Calculated properties

Compound  Theory  Dipole moment [D]
gaseous NbH2(SiH3)Cp2  ωB97X-D3(BJ)  3.93